formula	symmetry	theory	polycrystalline transverse sound velocity [km s⁻¹]	Debye temperature from elastic constants [K]
Na3LiH8O4Cl4	C2/m	PBE	2.534	349.9
Be6TeS5	Cm	PET-MAD-S 1.6 (machine-learned potential)	4.487	592.1
In4Ga2As3Sb3	C2	PET-MAD-S 1.6 (machine-learned potential)	2.167	232.7
Cd2SiGeAs4	I-4	SevenNet-0 (machine-learned potential)	1.721	195.8
Ag-Pd compound Ag3Pd	Pm-3m	MACE-MPA-0 (machine-learned potential)	1.873	242.3
Ni6As2P	P-6	MACE-MPA-0 (machine-learned potential)	1.692	248.9
Sn9Pb3O16	C222	PBEsol	1.469	190.1
MgCdCu4Si2Se8	Pm	MACE-MPA-0 (machine-learned potential)	2.022	238.0
Nb2AsP	Imm2	PBEsol	3.811	497.0
Ga3AsP2O12	C2	SevenNet-0+D3(BJ) (machine-learned potential)	2.594	361.2
Th-Sc compound ThSc3	Pm-3m	PET-MAD-S 1.6 (machine-learned potential)	1.901	212.5
Sr3CaZn2N4	Amm2	PBEsol	2.925	370.4
CaZnCd2O4 (calcium zinc cadmium oxide)	P-42m	MACE-MPA-0 (machine-learned potential)	2.005	268.2
Ga5AlAs6 (gallium aluminum arsenide)	C222	MACE-MPA-0+D3(BJ) (machine-learned potential)	2.700	316.2
Cs3RbAs4O8	Pm	MACE-MPA-0+D3(BJ) (machine-learned potential)	1.393	165.4
Mg6AlB3S12	Pm	PET-MAD-S 1.6 (machine-learned potential)	3.484	433.7